Simulation summary

SrN6 [I422, No. 97] by QSGW with the vertex → Eg (QSGW with vertex corrections) 7.62 eV, minimum direct band gap from QSGW with vertex corrections 7.62 eV
Rb2LiYSb2 [P-4m2] by QSGW with the vertex → Eg (QSGW with vertex corrections) 2.45 eV, minimum direct band gap from QSGW with vertex corrections 2.81 eV
TaNa3S4 [P-43m, No. 215] by QSGW with the vertex → Eg (QSGW with vertex corrections) 5.96 eV, minimum direct band gap from QSGW with vertex corrections 6.07 eV
KH4BO4 [I-4] by QSGW with the vertex → Eg (QSGW with vertex corrections) 10.07 eV, minimum direct band gap from QSGW with vertex corrections 10.37 eV